the gas-phase ion-pair formation e⁻ + AlMe3(OMe2) → AlMe2(OMe2)⁺ + CH3⁻ + e⁻ was studied in r2SCAN-D4//ωB97X-D3(BJ) (remark: not checked against measurements), where its 0 K thermochemical threshold energy equals 8.31 eV.
the gas-phase dissociative ionization e⁻ + GeMe(CF3) → Ge(CF3) + CH3⁺ + 2 e⁻ was studied in B2GP-PLYP-D3(BJ)//ωB97X-D3(BJ) (remark: not checked against measurements), where its 0 K thermochemical threshold energy equals 12.56 eV.
the polar dissociation of an isolated HfH3(SH) molecule to HfH2(SH)⁺ and H⁻ by electron impact was studied in r2SCAN-D4//ωB97X-D3(BJ) (remark: not checked against measurements), where its 0 K thermochemical threshold energy equals 9.74 eV.
dissociative electron ionisation of an isolated SnF3 molecule giving neutral SnF2, F⁺ and 2 outgoing electrons was studied in ωB97M-V//ωB97X-D3(BJ) (remark: not checked against measurements), where its 0 K thermochemical threshold energy equals 20.00 eV.